Computed values

LDA+U gives GeTiO<sub>4</sub> (space group P312, No. 149) an effective mass of electrons of 2.10 m_0.

PBE predicts that Ca2WMoO8 (space group I-4) (remark: doubtful) has an effective mass of electrons of 3.74 m_0.

r2SCAN gives cesium thallium tin fluoride (CsTlSnF<sub>6</sub>) (space group P3m1, No. 156) (remark: doubtful) an effective mass of electrons of 1.40 m_0.

r2SCAN+D3(BJ) predicts that an atomically thin sheet of Sn<sub>2</sub>HfS<sub>5</sub>Se (space group Cm, No. 8) (1 layer thick) has an effective mass of electrons of 0.59 m_0.

GLLB-SC predicts that ordered GeS<sub>0.5</sub>Se<sub>0.5</sub> (space group Pmc2<sub>1</sub>, No. 26) has an effective mass of electrons of 0.26 m_0.

PBE+D3 gives ordered MgSn<sub>0.5</sub>Si<sub>0.5</sub>N<sub>2</sub> (space group I-4, No. 82) an effective mass of electrons of 0.25 m_0.

PBE predicts that InTl<sub>2</sub>SbS<sub>4</sub> (space group I-42m, No. 121) (remark: doubtful) has an effective mass of electrons of 0.42 m_0.

LDA gives yttrium scandium aluminum nitride (YScAlN<sub>3</sub>) (space group Pmmm, No. 47) (remark: doubtful) an effective mass of electrons of 0.30 m_0.

PBEsol predicts that Al<sub>3</sub>In<sub>2</sub>B<sub>3</sub>N<sub>8</sub> (space group Pm, No. 6) has an effective mass of electrons of 0.32 m_0.

LDA predicts that BaCaHfZrO6 (space group I-4) has an effective mass of electrons of 0.86 m_0.

optB86b-vdW gives CdPbSSe (space group R3m, No. 160) an effective mass of electrons of 0.21 m_0.

LAK predicts that an atomically thin sheet of BiSbSeS<sub>2</sub> has an effective mass of electrons of 0.18 m_0.

PBE gives InNa<sub>5</sub>Se<sub>2</sub>S<sub>2</sub> (space group P2<sub>1</sub>, No. 4) an effective mass of electrons of 0.25 m_0.

PBEsol gives aluminum indium gallium phosphide (AlIn<sub>2</sub>Ga<sub>3</sub>P<sub>6</sub>) (space group Cm, No. 8) (remark: doubtful) an effective mass of electrons of 0.23 m_0.

PBEsol gives ordered ZrSn<sub>0.5</sub>Si<sub>0.5</sub>O<sub>4</sub> (space group P-1, No. 2) (remark: doubtful) an effective mass of electrons of 1.16 m_0.

PBE predicts that ZrWO5 (space group Cc) has an effective mass of electrons of 1.20 m_0.

PBEsol gives ordered Mg<sub>0.5</sub>Zn<sub>0.25</sub>Hg<sub>0.25</sub>S<sub>0.25</sub>Te<sub>0.75</sub> (space group Pmm2, No. 25) an effective mass of electrons of 0.11 m_0.

PBEsol gives ordered Cd<sub>0.8</sub>Hg<sub>0.2</sub>S (space group R3m, No. 160) an effective mass of electrons of 0.07 m_0.

r2SCAN predicts that Sc3In2GaN6 (space group P3m1) has an effective mass of electrons of 0.28 m_0.

PBE gives sodium lithium silver chloride (Na<sub>2</sub>LiAgCl<sub>4</sub>) (space group R-3m, No. 166) an effective mass of electrons of 0.47 m_0.

PBEsol gives SnGaInMgN<sub>4</sub> (space group Pm, No. 6) an effective mass of electrons of 0.09 m_0.

PBEsol gives ordered Mg<sub>0.5</sub>Cd<sub>0.25</sub>Zn<sub>0.25</sub>O (space group R-3m, No. 166) an effective mass of electrons of 0.25 m_0.

LDA predicts that scandium aluminum indium nitride (Sc<sub>2</sub>Al<sub>3</sub>InN<sub>6</sub>) (space group C2/m, No. 12) has an effective mass of electrons of 0.34 m_0.

TPSS gives cubic perovskite AlBiO<sub>3</sub> (space group Pm-3m, No. 221) an effective mass of electrons of 0.19 m_0.

optB86b-vdW gives Sc<sub>2</sub>GeSiO<sub>7</sub> (space group Cm, No. 8) an effective mass of electrons of 2.18 m_0.

r2SCAN predicts that ordered BaHf<sub>0.25</sub>Zr<sub>0.75</sub>S<sub>3</sub> (space group P-1, No. 2) has an effective mass of electrons of 0.33 m_0.

PBE predicts that ordered Na<sub>0.5</sub>Li<sub>0.5</sub>Ag<sub>4</sub>Cl<sub>5</sub> (space group P-1, No. 2) has an effective mass of electrons of 0.30 m_0.

PBEsol+D3(BJ) predicts that Ge<sub>2</sub>CO<sub>2</sub> (space group I-4m2, No. 119) has an effective mass of electrons of 0.28 m_0.

r2SCAN+rVV10 gives GeSb<sub>2</sub>Se<sub>4</sub> (space group R3m, No. 160) (remark: doubtful) an effective mass of electrons of 0.17 m_0.

PBEsol predicts that CSiO<sub>4</sub> (space group P321, No. 150) has an effective mass of electrons of 0.73 m_0.

PBE+D3(BJ) gives ScSbSe<sub>2</sub>Te (space group R3m, No. 160) an effective mass of electrons of 0.54 m_0.

PBE predicts that paraelectric lithium niobate (remark: doubtful) has an effective mass of electrons of 0.60 m_0.